According to r²SCAN+rVV10, the (110) surface plane of V5Mo3 (space group P4/mmm, tetragonal) (10.7 Å thick) has a surface formation energy of 3.04 J/m^2.

At the TM level, the (100) surface plane of ordered In0.4Al0.6P0.4As0.6 (space group C2, monoclinic) (4.5 Å thick) (remark: doubtful: it includes the strain energy of another functional's geometry) shows a surface formation energy of 1.16 J/m^2.

At the PET-MAD-S 1.6 (machine-learned potential) level, the (010) surface of SrLaO4 (space group Cm) (4.1 Å film) shows a surface formation energy of 0.87 J/m^2.

At the optB86b-vdW level, the (11-20) surface plane of NiPtBi2 (space group P-3m1, trigonal) (10.7 Å thick) (remark: doubtful: it includes the strain energy of another functional's geometry) shows a surface formation energy of 0.95 J/m^2.